Calculated properties

compound & space group & system & functional & remark & result \\
\hline
HfIr$_{6}$Ru & P4/mmm, no. 123 & - & DFT-PBEsol & - & formation energy from the elements -0.3 eV/atom \\
CuPd$_{2}$Sn & Fm$\bar{3}$m, no. 225 & - & BEEF-vdW & without LO-TO splitting & highest optical phonon frequency at Γ 166 cm⁻¹ \\
ordered Mg$_{0.75}$Zn$_{0.25}$Se$_{0.75}$Te$_{0.25}$ & Pm, no. 6 & constrained to the Cd$_{3}$ZnSe$_{3}$Te lattice & HISS & - & calculated minimum vertical band gap 2.998 eV \\
YPb2 & Cmcm & -0.75% biaxial strain in the (100) plane & hybrid DFT (HSE06) & - & DOS near E$_{F}$ (about ±0.2 eV) 0.455 states/eV per atom \\
ordered Ga$_{0.25}$Al$_{0.75}$N & C2/m, no. 12 & - & DFT (r2SCAN) & - & cell volume per atom 9 Å^3/atom \\
NbTa$_{5}$Te$_{6}$ & P$\bar{6}$2m, no. 189 & - & MACE-MPA-0 (machine-learned potential) & doubtful: it relaxed to a cell whose proportions differ from the given one's by over 8% & Debye temperature from elastic wave velocities 279.9 K \\
Ba2PCl & R-3m & - & GLLB-SC & doubtful & hole conductivity effective mass (directional harmonic mean) 1.787 m₀ \\
Ag2CO3 & P21/m & at 12 GPa & DFT-PBEsol & - & Voigt–Reuss–Hill shear modulus 27.67 GPa; Young's modulus (Voigt–Reuss–Hill average) 77.97 GPa; Hill-averaged Poisson ratio 0.409; polycrystalline P-wave velocity 5.007 km s⁻¹; isotropic aggregate V$_{S}$ 1.964 km s⁻¹ \\
Ba$_{2}$Cu$_{2}$HfS$_{4}$Se & C2/m, no. 12 & - & DFT-PBEsol & - & cell volume per atom 22 Å^3/atom \\
HfMoPdTi & P4mm, no. 99 & - & hybrid DFT (HSE06) & - & DOS near E$_{F}$ (about ±0.2 eV) 0.484 states/eV per atom; mean Fermi speed 5.002 10⁵ m/s \\
Ga$_{2}$GdIr$_{2}$ & I4/mmm, no. 139 & - & DFT (r2SCAN) & - & compression modulus 145 GPa \\
ordered BaSe$_{0.75}$Te$_{0.25}$ & I4/mmm, no. 139 & - & hybrid DFT (HSE06) & - & calculated band gap E$_{g}$ 2.7 eV \\